DFT results

| Crystal | Space group | System | Method | Remark | Result | experiment |
|---|---|---|---|---|---|---|
| Rh2O3(II)-type ferric oxide | - | (100) surface, d$_{slab}$ = 10.3 Å | HSE06 hybrid DFT | doubtful | calculated band gap 0.52 eV | bulk Fe2O3 (α): band gap = 2.2 eV (300 K, indirect) |
| Nb2Mo3S7Se3 | - | sheet | MS-PBEl | doubtful | ionization potential 5.91 eV | - |
| HfTi2GeO8 | Pm | neutral Hf-on-Ti antisite (site 1 of 2), 24-atom cell | rSCAN | - | calculated widest gap near the Fermi level 3.549 eV; calculated gap between filled and empty levels 3.549 eV | - |
| MgLaCu$_{2}$ | P6$_{3}$/mmc, #194 | (10$\bar{1}$0) surface, d$_{slab}$ = 4.0 Å | HSE03 | doubtful | density of states within about 0.2 eV of the Fermi level 0.916 states/eV per atom | - |
| MgTiAu$_{4}$ | P4/mmm, #123 | - | HSE06 hybrid DFT | doubtful: it includes the strain energy of another functional's geometry | formation energy -0.42 eV/atom | - |
| ordered AlP$_{0.5}$Sb$_{0.5}$ | I$\bar{4}$2d, #122 | (110) surface, d$_{slab}$ = 10.3 Å | r2SCAN+D3(BJ) | - | electron affinity 4.46 eV | - |
| Ti$_{6}$Bi$_{2}$N | P$\bar{3}$m1, #164 | (0001) surface, d$_{slab}$ = 9.6 Å | HISS | - | work function 4.03 eV | - |
| Nb$_{2}$RhS$_{6}$ | C2/m, #12 | - | DFT-LDA | doubtful: it includes the strain energy of another functional's geometry | formation energy -0.99 eV/atom | - |
| Sc$_{3}$Mn$_{2}$PdGe$_{3}$ | Amm2, #38 | neutral germanium-on-palladium antisite defect (Ge$_{Pd}$), 36-atom supercell, referenced to the pure elements | PET-OMat-S (machine-learned potential) | not the ground state | formation energy 1.28 eV | - |
| Ga$_{4}$Al$_{2}$PSb$_{3}$As$_{2}$ | P1, #1 | - | r2SCAN meta-GGA | - | formation energy -0.33 eV/atom | - |
| WCo | R$\bar{3}$m, #166 | (11$\bar{2}$0) surface, d$_{slab}$ = 6.7 Å | optB88-vdW | - | magnetic moment 0.37 μB/atom | - |
| hexagonal barium titanate | P6$_{3}$/mmc, #194 | sulfur atom occupying an oxygen lattice site (S$_{O}$) (site 1 of 2), on 1 of 18 sublattice sites | SevenNet-l3i5 (machine-learned potential) | - | substitution energy 3.28 eV | - |
| RhPtGe | F$\bar{4}$3m, #216 | (110) surface, d$_{slab}$ = 6.1 Å | HSE06 hybrid DFT | - | calculated band gap 0.00 eV | - |
| SrPb$_{2}$F$_{6}$ | Immm, #71 | (100) surface, d$_{slab}$ = 8.3 Å | HSE06 hybrid DFT | - | surface energy 0.30 J/m2 | - |
| LuAlH$_{4}$F$_{2}$ | I4/mmm, #139 | - | r2SCAN meta-GGA | doubtful: the cell and its end members may not have kept one structure | energy of mixing from LuAlF6 and LuAlH6 in the Fm-3m structure 9.909 meV/atom | - |
| Cr$_{2}$Ti$_{3}$Hf$_{2}$N$_{7}$ | R3m, #160 | carbon atom occupying a nitrogen lattice site (C$_{N}$) (site 2 of 7), doped with 4.76% carbon | DFT (PBEsol) | - | lattice constant a 3.046 Å; lattice constant c 50.60 Å; mean distance from the doped site to its 6 nearest neighbours 2.074 Å; change in volume per atom 0.302 % | - |
| Ti$_{2}$VSn | P4/mmm, #123 | (110) surface, d$_{slab}$ = 11.7 Å | DFT (PBEsol) | - | mean distance to the nearest neighbour 2.672 Å; distance between the film's outermost nuclei 10.03 Å; shortest distance between two atoms 2.535 Å | - |
| Zr$_{4}$TaNbSi$_{4}$ | P4/m, #83 | - | DFT-LDA | - | volume 16.9 Å³/atom | - |
| TaMoO$_{4}$ | Cmmm, #65 | (100) surface, d$_{slab}$ = 13.9 Å | HSE06 hybrid DFT | - | calculated band gap 0.00 eV | - |
| CdHg$_{2}$SeTe$_{2}$ | Cmc2$_{1}$, #36 | (100) surface, d$_{slab}$ = 6.7 Å | Stillinger-Weber (force field) | - | surface energy 0.44 J/m2 | - |
| SrPt$_{6}$Ga$_{4}$ | P$\bar{6}$m2, #187 | - | vdW-DF-cx | - | density of states within about 0.4 eV of the Fermi level 0.363 states/eV per atom | - |
| Y$_{3}$Ag$_{2}$Si$_{4}$ | C2/m, #12 | - | DFT-LDA | doubtful: it includes the strain energy of another functional's geometry | formation energy -0.67 eV/atom | - |
| La$_{3}$Rh$_{2}$Ag$_{2}$Ge$_{4}$ | Immm, #71 | - | r2SCAN+SOC | - | density of states within about 0.4 eV of the Fermi level 0.591 states/eV per atom | - |
| ordered InP$_{0.75}$As$_{0.25}$ | R3m, #160 | (11$\bar{2}$0) surface, d$_{slab}$ = 6.3 Å | MACE-MPA-0+D3(BJ) (machine-learned potential) | - | surface energy 0.74 J/m2 | - |